r2SCAN run on Y4ZnGa3 (Imm2), (010) surface, 6.4 Å film finished: density of states within about 0.2 eV of the Fermi level = 1.035 states/eV per atom
r²SCAN+SOC run on HfZrZn4 (F-43m), Al substituting for Zn, 1 in 16 finished: substitution energy = -0.6 eV
SG4 run on tetragonal NiAu2Zn (110) surface (P4mm, tetragonal), film 8.1 angstroms in thickness (remark: doubtful: it includes the strain energy of another functional's geometry) finished: surface energy = 1.4 J/m2
PBEsol run on triclinic Ag2HgGeTeSSe2 (P1, triclinic) finished: lattice constant a = 5.950 Å, lattice constant b = 5.938 Å, lattice constant c = 7.203 Å, density = 6.421 g/cm³, mean distance to the nearest neighbour = 2.442 Å, mean distance from S to its 4 nearest neighbours = 2.472 Å
r²SCAN+rVV10 run on YTe2 (P4/nmm), neutral Te vacancy (5-fold site), 24-atom cell, Y-rich finished: defect formation energy = 1.6 eV
PET-OMat-S+D3(BJ) (machine-learned potential) run on monoclinic ZrSnS4 (C2/c, monoclinic) finished: volume = 22 Å³/atom
HSE06 run on tetragonal ScHf4Zn5 (110) surface (P4/mmm, tetragonal), film 4.6 angstroms in thickness (remark: doubtful: it includes the strain energy of another functional's geometry) finished: surface energy = 1.8 J/m2
rMS-RPBEl run on monoclinic Pb3TiO5 (P21, monoclinic) finished: calculated widest gap near the Fermi level = 2.799 eV, calculated gap between filled and empty levels = 2.799 eV